* NbW2PdSi5 (Cm), on the lattice of NbW2GeSi5: r2SCAN average nearest-neighbour interatomic distance 2.583 Å, Pd-site bond length averaged over the 10 nearest neighbours 2.742 Å
* SrCaGa2H2F8 (I4/mmm), +2% biaxial strain in the (100) plane, other dimensions held: PBEsol average nearest-neighbour interatomic distance 1.944 Å, d_min(F–first shell) 1.940 Å, maximum distance from F to its first-shell neighbors 1.944 Å
* δ-WN, (0001) plane strained biaxially by +3%, remaining dimensions unchanged: PBEsol average nearest-neighbour interatomic distance 2.222 Å, d_min(W–first shell) 2.222 Å, maximum distance from W to its first-shell neighbors 2.222 Å
* lanthanum scandium aluminum oxide La2ScAlO6 (P4/mmm, #123), in the La2CoAlO6 lattice: PBE average nearest-neighbour interatomic distance 2.025 Å, Sc-site bond length averaged over the 6 nearest neighbours 1.948 Å
* hafnium zirconium sulfide Hf2ZrS6, nanosheet, +1.5% in-plane biaxial strain: PBEsol average nearest-neighbour interatomic distance 2.544 Å, z_max − z_min of the atomic positions 2.851 Å, d_min(Hf–first shell) 2.541 Å, maximum distance from Hf to its first-shell neighbors 2.547 Å
* Sc3InGaN5 (Cm), +2.4% biaxial strain in the (001) plane, other dimensions held: PBEsol average nearest-neighbour interatomic distance 2.208 Å, d_min(Sc–first shell) 2.192 Å, maximum distance from Sc to its first-shell neighbors 2.322 Å
* tin tungsten chromium sulfide Sn2WCrS8, nanosheet, +4.5% in-plane biaxial strain: PBEsol average nearest-neighbour interatomic distance 2.298 Å, z_max − z_min of the atomic positions 8.757 Å, d_min(Sn–first shell) 2.501 Å, maximum distance from Sn to its first-shell neighbors 2.518 Å
* Sr2SnO4 (I4/mmm), on the lattice of Ba2SnO4: PBE average nearest-neighbour interatomic distance 2.269 Å, Sr-site bond length averaged over the 9 nearest neighbours 2.899 Å
* lanthanum niobium sulfide LaNbS4 (I-4m2, #119), in the ErNbS4 lattice: PBEsol average nearest-neighbour interatomic distance 2.424 Å, La-site bond length averaged over the 6 nearest neighbours 2.642 Å
* rhenium tungsten sulfide ReWS4 (P-6m2, #187), in the TaWS4 lattice: PBE+D3(BJ) average nearest-neighbour interatomic distance 2.408 Å, Re-site bond length averaged over the 6 nearest neighbours 2.392 Å
* Ta-Nb-Co compound TaNbCo6 (P4/mmm, #123), uniaxial ε_[100] = +2%, ε_⊥ = 0: PBEsol average nearest-neighbour interatomic distance 2.534 Å, d_min(Ta–first shell) 2.537 Å, maximum distance from Ta to its first-shell neighbors 2.562 Å
* TiNiIn (Amm2), on the lattice of TiNiAl: LDA average nearest-neighbour interatomic distance 2.372 Å, In-site bond length averaged over the 12 nearest neighbours 2.687 Å
* HfSiC2 (P63mc), +3% uniaxial strain along [11-20], other dimensions held: PBEsol average nearest-neighbour interatomic distance 1.953 Å, d_min(Si–first shell) 1.862 Å, maximum distance from Si to its first-shell neighbors 2.043 Å
* MgCd2SSe2 (P-3m1, #164), in the MgPb2SSe2 lattice: PBE average nearest-neighbour interatomic distance 2.936 Å, Cd-site bond length averaged over the 6 nearest neighbours 2.974 Å
* Ag2PbGeSe4 (I-4, #82), uniaxial ε_[110] = +2%, ε_⊥ = 0: PBE average nearest-neighbour interatomic distance 2.568 Å, d_min(Ag–first shell) 2.690 Å, maximum distance from Ag to its first-shell neighbors 2.778 Å
* barium lead hafnium oxide BaPbHf2O6 (P4/mmm, #123), strained +2.25% in shear between [110] and [001]: PBEsol average nearest-neighbour interatomic distance 2.226 Å, d_min(Hf–first shell) 2.045 Å, maximum distance from Hf to its first-shell neighbors 2.081 Å